First-principles data

crystal  space group  system  functional  remark  substitution energy [eV]
monoclinic CuAlSiSe4  C2  silver-for-copper substitution, 1 in 6  AM05  doubtful: it includes the strain energy of another functional's geometry  0.30
rhombohedral Sr2NCl  R-3m  carbon-for-nitrogen substitution, 1 in 7  MACE-MPA-0 (machine-learned potential)  -  3.01
GaAl2BP4  Pmm2  Ge substituting for B, 1 in 4  PBEsol+D3  doubtful: it includes the strain energy of another functional's geometry  -0.55
rhombohedral GaAlPSb  R3m  tin-for-aluminum substitution, 1 in 7  PBE  doubtful: it includes the strain energy of another functional's geometry  1.11
WMo3Se8  Pmm2  Fe substituting for Mo (site 2 of 3), 1 in 6  LDA  doubtful: it includes the strain energy of another functional's geometry  2.40
ZrFePdSi2  I-4m2  Mo substituting for Zr, 1 in 5  PBE  -  2.94
trigonal Cu2GaAlO4  P-3m1  cadmium-for-gallium substitution, 1 in 4  revPBE  doubtful: it includes the strain energy of another functional's geometry  3.45
Zr2TaNbN4  Pmm2  Bi substituting for Nb, 1 in 4  PET-OMAD-S (machine-learned potential)  -  6.21
cubic Fe3Sn  Fm-3m  indium-for-tin substitution, 1 in 8  PBEsol  -  0.57
trigonal NbSiC2  P3m1  antimony-for-niobium substitution (site 1 of 2), 1 in 8  PBEsol  -  3.18
monoclinic PtSeTe  Cm  sulfur-for-selenium substitution (site 2 of 3), 1 in 9  LDA  doubtful: it includes the strain energy of another functional's geometry  0.02
triclinic B3C6PN2  P1  sulfur-for-nitrogen substitution (site 2 of 2), 1 in 8  r²SCAN+D4  -  4.46
hexagonal NbMoS4  P-6m2  nitrogen-for-sulfur substitution (next to 3 Nb), 1 in 16  PET-OMat-S (machine-learned potential)  doubtful: it includes the strain energy of another functional's geometry  1.14
Ca3AsCl3  Pm-3m  O substituting for Cl, 1 in 12  r2SCAN  -  1.29
orthorhombic Ta2O5  Cmmm  niobium-for-tantalum substitution, 1 in 8  PW91  doubtful: it includes the strain energy of another functional's geometry  0.75
SiC  P3m1  B substituting for C (site 5 of 5), 1 in 20  PET-OMat-S (machine-learned potential)  -  1.97
trigonal SnSi2Ge3  P3m1  aluminum-for-silicon substitution (site 2 of 2), 1 in 8  PET-MAD-S 1.6 (machine-learned potential)  -  -0.22
tetragonal Cs2IBr  I4/mmm  selenium-for-bromine substitution, under -0.8% of biaxial strain in the (001) plane, 1 in 8  PBE+D3  doubtful: it includes the strain energy of another functional's geometry  3.26
monoclinic ZrTiH4  C2/m  bismuth-for-zirconium substitution, 1 in 4  MS2  doubtful: it includes the strain energy of another functional's geometry  4.49
rhombohedral ZnGeN2  R3m  oxygen-for-nitrogen substitution (next to 3 Ge and 1 Zn), 1 in 14  PBE+D3  doubtful: it includes the strain energy of another functional's geometry  -0.87
CdI2  -  thallium-for-cadmium substitution in a sheet, 1 in 12  BLYP+D3(BJ)  doubtful: it includes the strain energy of another functional's geometry  0.88
rhombohedral MgB2TiO6  R-3  indium-for-magnesium substitution, 1 in 4  PET-OMat-S (machine-learned potential)  -  3.05
tetragonal RuPt  P4/mmm  iridium-for-ruthenium substitution, under -1.6% of biaxial strain in the (001) plane, 1 in 16  PET-OMat-S (machine-learned potential)  -  0.03
2H-MoS2  P63/mmc  W substituting for Mo, 1 in 8  PBE  doubtful: it includes the strain energy of another functional's geometry  0.20
trigonal Mg2VBr6  P-31m  cadmium-for-magnesium substitution, 1 in 6  PBEsol  -  2.00
triclinic In2PO5  P-1  arsenic-for-oxygen substitution (site 1 of 5), 1 in 20  MACE-MPA-0 (machine-learned potential)  -  5.80
CaF2  Fm-3m  Cl substituting for F, 1 in 32  PBE+D3  doubtful: it includes the strain energy of another functional's geometry  3.24
trigonal GaAlN2  P3m1  germanium-for-aluminum substitution (site 2 of 3), 1 in 12  r2SCAN  -  4.96
chalcopyrite AgInS2  I-42d  Zn substituting for Ag, 1 in 8  r2SCAN  -  -0.11
monoclinic Cu3Al4  C2/m  gallium-for-aluminum substitution (next to 5 Al and 7 Cu), 1 in 20  PET-OMat-S (machine-learned potential)  -  0.21
W2Mo5  C2/m  Ta substituting for Mo (site 3 of 3), 1 in 20  r2SCAN  doubtful: it includes the strain energy of another functional's geometry  -0.59
trigonal Ge3Si5  P3m1  gallium-for-silicon substitution (site 3 of 5), 1 in 20  PBE  doubtful: it includes the strain energy of another functional's geometry  0.25